Simulation summary

We ran r2SCAN+rVV10 with HSE06 band edges on the cubic BaS(100)/cubic BaO(100) heterojunction and found that its valence band offset ΔE$_v$ (positive if lower in the substrate) is 0.0564 eV and its conduction band offset ΔE$_c$ (positive if lower in the substrate) is -0.105 eV.
When W$_{0.25}$Mo$_{0.75}$Te$_2$/MoSe$_2$ bilayer is calculated with r2SCAN+rVV10 with HSE06 band edges, the conduction band offset ΔE$_c$ (positive if lower in the bottom layer) is 0.101 eV.
We ran r2SCAN+rVV10 on the tetragonal AgLaOS(001)/cubic YN(100) interface and found that its work of separation W$_{sep}$ is 1.68 J/m^2, its closest atomic contact across the interface is 2.18 angstrom and its interface dipole potential step ΔV is 1.05 eV.
When a-B$_2$Ti$_2$O$_7$ on GaN is calculated with r2SCAN with hybrid band edges (remark: a learned potential made the glass; this method failed a lab check: barrier for electrons), the electron tunneling barrier is 1.41 eV.
We ran DFT (r2SCAN) on ScZr$_6$N$_8$ in Fm$\bar{3}$m, No. 225 and found that its magnetic moment is 0.00 μB per atom.
When monolayer WSSe (Se side down) on Ru(10-11) is calculated with r2SCAN+rVV10 with HSE06 band edges (remark: this method failed a lab check: a barrier's change between two contacts, against spectra), the n-type barrier height is 0.995 eV and the p-type barrier height is 0.935 eV.
We ran r2SCAN+rVV10 with HSE06 band edges on a cubic LuRh$_2$(110) contact on cubic SrO(100), coincidence cell 2 (remark: this method failed a lab check: a barrier's change between two metals on one substrate) and found that its n-type barrier height is 1.35 eV and its p-type barrier height is 3.42 eV.
We ran r2SCAN+rVV10 on the hexagonal GaN(11$\bar{2}$0)/cubic Si(110) interface, coincidence cell 2 and found that its work of separation W$_{sep}$ is 2.65 J/m^2, its closest atomic contact across the interface is 1.78 angstrom and its interface dipole potential step ΔV is -0.619 eV.
When the rutile IrO$_2$(101)/hexagonal ZrNi$_3$(10$\bar{1}$0) interface is calculated with r2SCAN+rVV10, the work of separation W$_{sep}$ is 4.11 J/m^2, the closest atomic contact across the interface is 1.89 angstrom and the ΔΦ (film relative to the substrate) is 0.594 eV.
When the tetragonal CrO$_2$(100)/trigonal Te(10$\bar{1}$0) interface is calculated with r2SCAN+rVV10, the closest atomic contact across the interface is 2.86 angstrom and the interface dipole potential step ΔV is 1.49 eV.
We ran r2SCAN+rVV10 on the hexagonal NiSb(10$\bar{1}$1)/cubic ZnSe(100) interface and found that its closest atomic contact across the interface is 2.34 angstrom and its interface dipole potential step ΔV is -0.309 eV.
We ran r2SCAN+rVV10 on R-3c LaCuO3(11-20) on P63/mmc WB2(0001) and found that its work of separation W$_{sep}$ is 5.80 J/m^2, its closest atomic contact across the interface is 2.08 angstrom and its ΔΦ (film relative to the substrate) is 0.879 eV.
When the CaMoO$_4$(001) (scheelite type)/Mo(110) interface is calculated with r2SCAN+rVV10 with HSE06 band edges, the n-type barrier height is 0.559 eV.
We ran DFT (r2SCAN) on Hf$_2$ReAl in Fm$\bar{3}$m, No. 225 and found that its formation enthalpy is -0.41 eV/atom.
When the orthorhombic SrSi$_6$N$_8$(010)/cubic C(100) interface is calculated with r2SCAN+rVV10, the work of separation W$_{sep}$ is 3.57 J/m^2, the closest atomic contact across the interface is 1.44 angstrom and the interface dipole potential step ΔV is -1.20 eV.
We ran r2SCAN+rVV10 on P6/mmm VB2(10-12) on Cmcm V2B3(010) and found that its work of separation W$_{sep}$ is 5.89 J/m^2, its closest atomic contact across the interface is 2.24 angstrom and its ΔΦ (film relative to the substrate) is -0.251 eV.